First-principles data

With transition-state theory on r²SCAN+rVV10, we obtain for MoCl5 adsorbed on a full inhibitor layer of aniline (bound by aniline → C6H6N* + ½ H2; 4.0 per nm²) on Ru(0001)-(2×2)-O (0.25 ML, hcp sites) (1.76 nm² cell, gas at 10 Pa) (remark: not checked against measurements; each molecule is taken to wait as the bound ion; the adsorbed precursor is ionized, so this holds only at about one per cell; with estimated vibrations) a log10 of the equilibrium fractional coverage by the intact molecule, ignoring reactions (400 °C) of -1.4. With transition-state theory on rev-vdW-DF2//r²SCAN+rVV10, we obtain for (1,3-cyclohexadiene)(methylcyclopentadienyl)iridium adsorbed on a full inhibitor layer of (dimethylamino)trimethylsilane (bound by SiMe3(NMe2) + H* → SiC3H9* + C2H7N; 2.8 per nm²), less one molecule per cell, on a-SiO2 with an OH site density of 4.1 sites/nm² (1.45 nm² cell, gas at 10 Pa) (remark: not checked against measurements; one patch of a glass that a learned potential made; the slab has a lower form; with estimated vibrations) a log10 of the equilibrium fractional coverage by the intact molecule, ignoring reactions (250 °C) of -9.2. Calculations on tricarbonyl(cycloheptatriene)molybdenum adsorbed on a full inhibitor layer of butanal (bound by butanal → C4H7O* + ½ H2; 4.0 per nm²), less one molecule per cell, on W(110) (clean surface) (1.48 nm² cell, gas at 10 Pa) with transition-state theory on optB88-vdW//r²SCAN+rVV10 (remark: not checked against measurements; the adsorbed molecule has taken so much charge that it has all but reacted; the inhibitors move aside, over an unknown barrier; with estimated vibrations) yield a log10 of the equilibrium fractional coverage by the intact molecule, ignoring reactions (250 °C) of 0.0. Calculations on MoCl5 adsorbed on a full inhibitor layer of (dimethylamino)trimethylsilane (bound by SiMe3(NMe2) → SiC5H14N* + ½ H2; 2.0 per nm²) on Cu(100) (clean surface) (1.01 nm² cell, gas at 10 Pa) with transition-state theory on r²SCAN+rVV10 (remark: not checked against measurements; the adsorbed precursor is ionized, so this holds only at about one per cell; with estimated vibrations) yield a log10 of the equilibrium fractional coverage by the intact molecule, ignoring reactions (400 °C) of 0.0. Calculations on MoCl5 adsorbed on a full inhibitor layer of benzoic acid (bound by PhCOOH → C7H5O2* + ½ H2; 2.0 per nm²), less one molecule per cell, on Mo(110) (clean surface) (1.54 nm² cell, gas at 10 Pa) with transition-state theory on rev-vdW-DF2//r²SCAN+rVV10 (remark: not checked against measurements; the adsorbed precursor has a lower state, perhaps behind a barrier; with estimated vibrations) yield a log10 of the equilibrium fractional coverage by the intact molecule, ignoring reactions (400 °C) of 0.0. Calculations on tetrakis(dimethylamido)hafnium adsorbed on a full inhibitor layer of pyridine (bound by pyridine → pyridine*; 1.9 per nm²) on disordered RuO2 on Ru(0001) with an OH density of 3.8 nm⁻² (ruthenium native-oxide model) (1.57 nm² cell, gas at 10 Pa) with transition-state theory on optB88-vdW//r²SCAN+rVV10 (remark: not checked against measurements; its electronic state is in doubt; one patch of a glass that a learned potential made; the reference layer relaxed to a lower form; with estimated vibrations) yield a log10 of the equilibrium fractional coverage by the intact molecule, ignoring reactions (250 °C) of -2.6. Calculations on tetraisopropoxohafnium adsorbed on a full inhibitor layer of (dimethylamino)trimethylsilane (bound by SiMe3(NMe2) + H* → SiC3H9* + C2H7N; 2.5 per nm²), less one molecule per cell, on amorphous HfO2 with 6.7 OH per nm² (1.19 nm² cell, gas at 10 Pa) with transition-state theory on optB88-vdW//r²SCAN+rVV10 (remark: not checked against measurements; one patch of a glass that a learned potential made; with estimated vibrations) yield a log10 of the equilibrium fractional coverage by the intact molecule, ignoring reactions (250 °C) of -1.6. Calculations on tetrakis(dimethylamido)hafnium adsorbed on a full inhibitor layer of acetic acid (bound by AcOH → C2H3O2* + ½ H2; 7.2 per nm²) on bare Pt(111) (1.67 nm² cell, gas at 10 Pa) with transition-state theory on rev-vdW-DF2//r²SCAN+rVV10 (remark: not checked against measurements; with estimated vibrations) yield a log10 of the equilibrium fractional coverage by the intact molecule, ignoring reactions (250 °C) of -11.7. Calculations on H2 adsorbed on TiN(111), with a full layer of O in the places of the next N, and H on one O in three, carrying the product of O-H* + Ru(acac)2(CO)2 → O-Ru(acac)(CO)2* + Hacac (1.62 nm² cell, gas at 10 Pa) with transition-state theory on rev-vdW-DF2//r²SCAN+rVV10 (remark: not checked against measurements; the precursor's own reaction is doubtful) yield a log10 of the equilibrium fractional coverage by the intact molecule, ignoring reactions (250 °C) of -7.8. With transition-state theory on rev-vdW-DF2//r²SCAN+rVV10, we obtain for MoCl5 adsorbed on a full inhibitor layer of phenylphosphonic acid (bound by PhPO3H2 + OH* → PC6H6O3* + H2O; 3.6 per nm²), less one molecule per cell, on a-Al2O3 with an OH site density of 7.2 sites/nm² (1.11 nm² cell, gas at 10 Pa) (remark: not checked against measurements; one patch of a glass that a learned potential made; the reference layer relaxed to a lower form; the slab has a lower form; with estimated vibrations) a log10 of the equilibrium fractional coverage by the intact molecule, ignoring reactions (400 °C) of -8.8. Calculations on MoCl5 adsorbed on 2×1 reconstruction of Si(100) with one OH and one H coadsorbed on each dimer and OH at the same end of every dimer in a row (1.18 nm² cell, gas at 10 Pa) with transition-state theory on r²SCAN+rVV10 (remark: not checked against measurements; a lower, reacted state exists; includes a surface proton's move) yield a log10 of the equilibrium fractional coverage by the intact molecule, ignoring reactions (250 °C) of -0.1. Calculations on tetrakis(dimethylamido)hafnium adsorbed on a full inhibitor layer of benzoic acid (bound by PhCOOH + NH2* → C7H5O2* + NH3; 4.3 per nm²), less one molecule per cell, on NH2/NH-terminated amorphous Si3N4 (4.3 NH2/nm², 4.3 NH/nm²) (1.16 nm² cell, gas at 10 Pa) with transition-state theory on rev-vdW-DF2//r²SCAN+rVV10 (remark: not checked against measurements; one patch of a glass that a learned potential made; the slab has a lower form; with estimated vibrations) yield a log10 of the equilibrium fractional coverage by the intact molecule, ignoring reactions (250 °C) of -9.8.